Calculations on the Ba_Zr defect in ordered Hf0.5Zr0.5O2 (space group P2_1, monoclinic) (ordered alloy, under the most favorable growth conditions for the defect, Δμ_Ba = -5.74 eV and Δμ_Zr = -9.04 eV relative to the elemental phases) with r2SCAN with HSE06 band edges (remark: not converged with the cell's size; not checked against measurements) yield a formation energy with Fermi level at valence band top (charge 0) of 5.28 eV, a formation energy with Fermi level at valence band top (charge -2) of 8.20 eV and a formation energy with Fermi level in mid gap of 2.49 eV.
With r2SCAN+rVV10 with HSE06 band edges, we obtain for the Pt_Ge defect in ordered GeSe0.75S0.25 (space group P-1, triclinic) (ordered alloy, site 2i, 1 × S + 2 × Se at ⟨d⟩ = 2.53 Å, defect-favouring growth conditions, Δμ(Pt) = -1.48 eV and Δμ(Ge) = 0 eV vs. the elements) (remark: not checked against measurements) a formation energy with Fermi level at valence band top (charge +1) of 2.12 eV, a formation energy with Fermi level at valence band top (charge 0) of 2.31 eV, a formation energy with Fermi level at valence band top (charge -1) of 3.09 eV, a formation energy with Fermi level at valence band top (charge -2) of 3.69 eV and a formation energy with Fermi level in mid gap of 2.24 eV.
With r2SCAN+rVV10 with HSE06 band edges, we obtain for the Co_As defect in monoclinic As2Se3 (space group P2_1/c, monoclinic) (Wyckoff 4e site, 3 Se neighbours at a mean 2.42 Å, Δμ_Co = 0 eV, Δμ_As = 0 eV) (remark: the defect may not keep this charge in a larger cell; not checked against measurements) a formation energy with Fermi level at valence band top (charge +3) of 1.25 eV and a formation energy with Fermi level at valence band top (charge +2) of 0.72 eV.
With r2SCAN+rVV10 with HSE06 band edges, we obtain for the Hf_Pb defect in B1 PbSe (best-case growth conditions for incorporation, μ_Hf = -1.96 eV and μ_Pb = 0 eV with the elemental standard states as zero) (remark: not checked against measurements) a formation energy with Fermi level at valence band top (charge +2) of -0.91 eV and a formation energy with Fermi level in mid gap of -0.19 eV.
With r2SCAN with HSE06 band edges, we obtain for the Pb_Si defect in zircon-type ZrSiO4 (best-case growth conditions for incorporation, μ_Pb = -1.45 eV and μ_Si = -7.11 eV with the elemental standard states as zero) (remark: not converged with the cell's size; not checked against measurements) a formation energy with Fermi level at valence band top (charge 0) of 3.80 eV, a formation energy with Fermi level at valence band top (charge -1) of 7.77 eV, a formation energy with Fermi level at valence band top (charge -2) of 11.77 eV and a formation energy with Fermi level in mid gap of 3.80 eV.
With r2SCAN with HSE06 band edges + a polaron self-interaction correction, we obtain for Er on Sn's site in inverse spinel Zn2SnO4 (space group P4122) (in the growth that favours it most, with chemical potentials relative to the elements of -8.26 eV for Er and -3.41 eV for Sn) (remark: the guest's 4f shell is frozen; not checked against measurements) a formation energy with Fermi level at valence band top (charge 0) of 2.85 eV.
Calculations on Se on P's site in InAl3P4 (space group P-43m) (an ordered alloy, in the growth that favours it most, with chemical potentials relative to the elements of -0.83 eV for Se and -0.22 eV for P) with r2SCAN with HSE06 band edges (remark: not checked against measurements) yield a formation energy with Fermi level at valence band top (charge +1) of -0.94 eV and a formation energy with Fermi level in mid gap of 0.26 eV.
With HSE06, we obtain for the B_Zr defect in PbZrO3 (space group Pbam, orthorhombic) (μi = μi(pure element) for every species) (remark: an unsure finite-size correction; a hybrid suits this metal reservoir poorly; not checked against measurements) a formation energy with Fermi level at valence band top (charge -5) of 20.95 eV.
With r2SCAN with HSE06 band edges, we obtain for the Pd_Ga defect in ordered Ga0.25Al0.75P (space group P-43m, cubic) (ordered alloy, under the most favorable growth conditions for the defect, Δμ_Pd = -0.74 eV and Δμ_Ga = -0.68 eV relative to the elemental phases) (remark: not checked against measurements) a formation energy with Fermi level at valence band top (charge +2) of 1.89 eV, a formation energy with Fermi level at valence band top (charge +1) of 1.97 eV, a formation energy with Fermi level at valence band top (charge 0) of 2.47 eV, a formation energy with Fermi level at valence band top (charge -1) of 3.62 eV, a formation energy with Fermi level at valence band top (charge -2) of 5.54 eV and a formation energy with Fermi level in mid gap of 2.46 eV.
Calculations on the Bi_Sb defect in orthorhombic Sb2Se3 (space group Pnma, orthorhombic) (4c site, 6 Se neighbors, mean distance 2.95 Å, chemical potentials giving the lowest formation energy: Δμ(Bi) = -0.37 eV, Δμ(Sb) = 0 eV (elemental references)) with r2SCAN+rVV10 with HSE06 band edges (remark: not checked against measurements) yield a formation energy with Fermi level at valence band top (charge +2) of -0.20 eV, a formation energy with Fermi level at valence band top (charge 0) of 0.03 eV and a formation energy with Fermi level in mid gap of 0.03 eV.
With r2SCAN with HSE06 band edges, we obtain for the N_i defect in C-type Dy2O3 (under the most favourable growth conditions for the dopant, Δμ_N = -1.03 eV relative to the elemental phase) (remark: a lower state may be missing; the guest's 4f shell is frozen; not checked against measurements) a formation energy with Fermi level at valence band top (charge +3) of 0.32 eV and a formation energy with Fermi level at valence band top (charge +2) of 1.06 eV.
With r2SCAN with HSE06 band edges, we obtain for the Ti_Ge defect in diamond-cubic Ge (space group Fd-3m, cubic) (best-case growth conditions for incorporation, μ_Ti = -1.34 eV and μ_Ge = 0 eV with the elemental standard states as zero) (remark: an unsure finite-size correction; the defect may not keep this charge in a larger cell; not checked against measurements) a formation energy with Fermi level at valence band top (charge -2) of 4.38 eV and a formation energy with Fermi level at valence band top (charge -3) of 5.77 eV.
With r2SCAN+rVV10 with HSE06 band edges, we obtain for the Ar_i defect in ordered AlSb0.75As0.25 (space group P-43m, cubic) (alloy with ordered site occupancies, growth conditions best suited to forming the defect, μ_Ar − μ_Ar(elemental) = 0 eV) (remark: a lower state may be missing; not checked against measurements) a formation energy with Fermi level at valence band top (charge +2) of 3.59 eV, a formation energy with Fermi level at valence band top (charge +1) of 3.87 eV, a formation energy with Fermi level at valence band top (charge 0) of 3.23 eV and a formation energy with Fermi level in mid gap of 3.23 eV.
With HSE06, we obtain for interstitial Mn in cubic Y2O3 (space group Ia-3) (with the pure elements as reservoirs) (remark: a lower state may be missing; a hybrid suits this metal reservoir poorly; not checked against measurements) a formation energy with Fermi level at valence band top (charge 0) of 4.44 eV and a formation energy with Fermi level at valence band top (charge -1) of 9.53 eV.
With HSE06, we obtain for the Hf_Nb defect in B-Nb2O5 (μi = μi(pure element) for every species) (remark: a hybrid suits this metal reservoir poorly; not checked against measurements) a formation energy with Fermi level at valence band top (charge +1) of -0.97 eV.
Calculations on the Sr_Al defect in ordered Ga0.75Al0.25P (space group P-43m, cubic) (ordered alloy, under the most favorable growth conditions for the defect, Δμ_Sr = -2.39 eV and Δμ_Al = -1.25 eV relative to the elemental phases) with r2SCAN with HSE06 band edges (remark: not converged with the cell's size; the defect may not keep this charge in a larger cell; not checked against measurements) yield a formation energy with Fermi level at valence band top (charge +2) of 4.14 eV.
With r2SCAN with HSE06 band edges, we obtain for the As_O defect in YAG (Y3Al5O12) (best-case growth conditions for incorporation, μ_As = 0 eV and μ_O = -4.3 eV with the elemental standard states as zero) (remark: an unsure finite-size correction; not checked against measurements) a formation energy with Fermi level at valence band top (charge +7) of -8.04 eV.
With r2SCAN with HSE06 band edges, we obtain for the Te_Se defect in ordered ZnSe0.25S0.75 (space group P-43m, cubic) (ordered alloy, under the most favorable growth conditions for the defect, Δμ_Te = 0 eV and Δμ_Se = -0.56 eV relative to the elemental phases) (remark: not checked against measurements) a formation energy with Fermi level at valence band top (charge +2) of 0.85 eV, a formation energy with Fermi level at valence band top (charge 0) of 0.40 eV, a formation energy with Fermi level at valence band top (charge -1) of 4.39 eV and a formation energy with Fermi level in mid gap of 0.40 eV.
Calculations on Ir on Ga's site in CuAu-ordered GaAlAs2 (space group P-4m2) (an ordered alloy, in the growth that favours it most, with chemical potentials relative to the elements of -1.11 eV for Ir and -0.62 eV for Ga) with r2SCAN with HSE06 band edges (remark: not checked against measurements) yield a formation energy with Fermi level at valence band top (charge +2) of 2.14 eV, a formation energy with Fermi level at valence band top (charge +1) of 2.42 eV, a formation energy with Fermi level at valence band top (charge 0) of 3.10 eV, a formation energy with Fermi level at valence band top (charge -1) of 4.18 eV, a formation energy with Fermi level at valence band top (charge -2) of 6.05 eV and a formation energy with Fermi level at valence band top (charge -3) of 8.43 eV.
With HSE06, we obtain for the Re_Nb defect in ferroelectric LiNbO3 (space group R3c, rhombohedral) (μi = μi(pure element) for every species) (remark: a hybrid suits this metal reservoir poorly; not checked against measurements) a formation energy with Fermi level at valence band top (charge -4) of 23.04 eV.
With r2SCAN+rVV10 with HSE06 band edges, we obtain for Ag on Mo's site in 3R-MoS2 (space group R3m) (in the growth that favours it most, with chemical potentials relative to the elements of -0.12 eV for Ag and -2.82 eV for Mo) (remark: not checked against measurements) a formation energy with Fermi level at valence band top (charge +1) of 4.27 eV, a formation energy with Fermi level at valence band top (charge 0) of 4.28 eV, a formation energy with Fermi level at valence band top (charge -1) of 4.86 eV and a formation energy with Fermi level in mid gap of 4.15 eV.
With r2SCAN+rVV10 with HSE06 band edges, we obtain for the Mg_Bi defect in tellurobismuthite (Bi2Te3) (best-case growth conditions for incorporation, μ_Mg = -1.96 eV and μ_Bi = -0.54 eV with the elemental standard states as zero) (remark: not checked against measurements) a formation energy with Fermi level at valence band top (charge +1) of 1.25 eV, a formation energy with Fermi level at valence band top (charge -1) of 0.67 eV and a formation energy with Fermi level in mid gap of 0.24 eV.
Calculations on the Ba_Hf defect in t-HfO2 (best-case growth conditions for incorporation, μ_Ba = -5.89 eV and μ_Hf = -9.07 eV with the elemental standard states as zero) with r2SCAN with HSE06 band edges (remark: not checked against measurements) yield a formation energy with Fermi level at valence band top (charge 0) of 4.97 eV, a formation energy with Fermi level at valence band top (charge -1) of 6.86 eV, a formation energy with Fermi level at valence band top (charge -2) of 8.29 eV, a formation energy with Fermi level at valence band top (charge -3) of 14.08 eV and a formation energy with Fermi level in mid gap of 1.92 eV.
With r2SCAN with HSE06 band edges, we obtain for the Co_i defect in fluorite CaF2 (under the most favourable growth conditions for the dopant, Δμ_Co = 0 eV relative to the elemental phase) (remark: a lower state may be missing; the defect may not keep this charge in a larger cell; an unsure finite-size correction; not checked against measurements) a formation energy with Fermi level at valence band top (charge +4) of -6.25 eV.
With r2SCAN with HSE06 band edges, we obtain for the Ir_Al defect in ordered In0.5Al0.5P (space group P-4m2, tetragonal) (best-case growth conditions for incorporation, μ_Ir = -1.21 eV and μ_Al = -0.86 eV with the elemental standard states as zero) (remark: a lower state may be missing; not checked against measurements) a formation energy with Fermi level at valence band top (charge +1) of 2.02 eV, a formation energy with Fermi level at valence band top (charge 0) of 2.75 eV and a formation energy with Fermi level in mid gap of 2.75 eV.
Calculations on Nb on Al's site in Al8SbAs7 (space group F-43m) (an ordered alloy, on the 16e site with 4 As neighbours at a mean 2.48 Å, in the growth that favours it most, with chemical potentials relative to the elements of -0.73 eV for Nb and -0.4 eV for Al) with r2SCAN with HSE06 band edges (remark: the defect may not keep this charge in a larger cell; not checked against measurements) yield a formation energy with Fermi level at valence band top (charge -2) of 6.58 eV.
Calculations on the Cr_i defect in Bi3SbTe6 (space group R-3m, rhombohedral) (alloy with ordered site occupancies, growth conditions best suited to forming the defect, μ_Cr − μ_Cr(elemental) = -0.82 eV) with r2SCAN+rVV10 with HSE06 band edges (remark: a lower state may be missing; not checked against measurements) yield a formation energy with Fermi level at valence band top (charge +3) of 0.49 eV, a formation energy with Fermi level at valence band top (charge +2) of 0.55 eV, a formation energy with Fermi level at valence band top (charge +1) of 0.84 eV and a formation energy with Fermi level in mid gap of 1.19 eV.
With r2SCAN+rVV10 with HSE06 band edges, we obtain for the Ru_i defect in zinc blende CdTe (space group F-43m, cubic) (under the most favourable growth conditions for the dopant, Δμ_Ru = 0 eV relative to the elemental phase) (remark: a lower state may be missing; an unsure finite-size correction; not checked against measurements) a formation energy with Fermi level at valence band top (charge +4) of 2.88 eV.
With r2SCAN with HSE06 band edges, we obtain for interstitial C in InAl3As4 (space group P-43m) (an ordered alloy, in the growth that favours it most, with chemical potentials relative to the elements of 0 eV for C) (remark: a lower state may be missing; the defect may not keep this charge in a larger cell; not checked against measurements) a formation energy with Fermi level at valence band top (charge +3) of 4.42 eV.
Calculations on the Re_Be defect in alpha-BeO (best-case growth conditions for incorporation, μ_Re = 0 eV and μ_Be = -3.48 eV with the elemental standard states as zero) with r2SCAN with HSE06 band edges (remark: an unsure finite-size correction; not checked against measurements) yield a formation energy with Fermi level at valence band top (charge -5) of 48.20 eV.
Calculations on the Gd_Ti defect in cubic perovskite SrTiO3 (best-case growth conditions for incorporation, μ_Gd = -7.72 eV and μ_Ti = -8.87 eV with the elemental standard states as zero) with r2SCAN with HSE06 band edges (remark: the guest's 4f shell is frozen; not checked against measurements) yield a formation energy with Fermi level at valence band top (charge +1) of 2.30 eV, a formation energy with Fermi level at valence band top (charge -1) of 3.43 eV and a formation energy with Fermi level in mid gap of 1.77 eV.
With r2SCAN with HSE06 band edges + a hydrogenic model with r2SCAN's band mass, we obtain for the La_Zn defect in ordered Mg0.125Zn0.875Se (space group F-43m, cubic) (ordered alloy, 4b site with 4 Se nearest neighbors at an average distance of 2.47 Å, under the growth conditions most favorable for the defect, Δμ_La = -3.31 eV and Δμ_Zn = -0.01 eV relative to the elemental phases) (remark: not converged with the cell's size; not checked against measurements) a formation energy with Fermi level at valence band top (charge 0) of 2.64 eV.